DFT results

At the r2SCAN level, a near-interface V_O–F complex for SiO2 on strain-relaxed Si0.5Ge0.5(001) (z = 0.0 Å into amorphous SiO2, with z = 0 at interface 1) (remark: one site in one model; shallow levels aren't counted; its depth differs with its charge) shows a stable charge state at the VBM of Si0.5Ge0.5 of 1 e and a charge state with the lowest formation energy for EF at the CBM of Si0.5Ge0.5 of -1 e.